Calculations on the (11-20) surface of Pt2SnBi in P-6m2 (4.2 Å film) with HSE06 hybrid DFT (remark: doubtful: it includes the strain energy of another functional's geometry) yield a surface formation energy of 0.62 J/m². With r2SCAN meta-GGA, we obtain for the (001) cobalt diselenide surface in Fd-3m, No. 227 (11.9 Å thin film) a workfunction of 5.38 eV. With r2SCAN meta-GGA, we obtain for the neutral Sb_Hf defect (4-fold site) in hafnium antimonide Hf5Sb3 in Fmmm, No. 69 (32-site supercell) a mean outward displacement of first-shell atoms from the defect site of 0.085 Å and a largest atomic shift in the host crystal of 0.203 Å. Calculations on the (100) surface of PtPd2Ag6 intermetallic in C2/m, No. 12 (16.9 Å thin film) with DFT-LDA yield a workfunction of 4.64 eV. Calculations on the Sn_Ag defect in chalcopyrite silver aluminum sulfide (substitution level 1/8) with r2SCAN+rVV10 (remark: doubtful: the moment doesn't fit the electron count, so bands are partly filled on this k-mesh) yield a net μ_spin per cell of 0.704 μ_B and a maximum spin magnetic moment on a single atom of 0.188 μ_B. With DD-PBE0, we obtain for a neutral Rb vacancy in CsRbK2OI2 in I4mm (35-atom cell) (remark: doubtful) a calculated largest energy gap near the Fermi level of 2.648 eV. Calculations on P substituting for O in CaGd2O4 in Fd-3m (1 in 16) with DFT (PBEsol) yield a calculated largest energy gap near the Fermi level of 1.922 eV and a calculated occupied-unoccupied gap of 0.000 eV. With r2SCAN meta-GGA, we obtain for ScNaNbVO7 in P1, No. 1 (remark: doubtful) an effective mass of electrons of 4.18 m_0.